Simulation summary

Crystal & Symmetry & System & Method & Calculated energy gap [eV] \\
\hline
monoclinic AlAuSeS & Cm & - & DFT-HSE06 & 2.19 \\
orthorhombic Ag$_{5}$Pd & Cmmm & (100) surface plane, 8.1 Å thick layer & HSE12 & 0.00 \\
monoclinic MoTa$_{2}$ & C2/m & - & DFT-PBEsol & 0.00 \\
tetragonal InPt$_{4}$ & I4/m & - & HISS & 0.00 \\